First-principles data

A (101) slab of PdNi₂Al₃ (space group #123) (11.1 Å thick layer) was studied in LDA, where its work function equals 4.66 eV.
Within PBEsol, a neutral nickel-on-aluminum antisite defect in NiCu₂Al₄ (space group #139) (relative to the pure elements, supercell of 28 atoms) is found to have a formation energy E_f of 0.25 eV.
An antimony substitutional on tellurium (site 4 of 4) in MgCd₄SeTe₄ (space group #8) (with 8.33% antimony) was studied in r2SCAN, where its cell length a equals 15.22 Å, its unit-cell parameter b equals 4.535 Å, its c lattice constant equals 11.16 Å, its mean dopant–neighbour distance over the 4 closest atoms equals 2.769 Å and its ΔV/V (per-atom volumes) equals -0.178 %.
Within PBEsol, Mg2ZrNi9 (space group R-3m) is found to have a cell length a of 4.709 Å and a c lattice constant of 23.36 Å.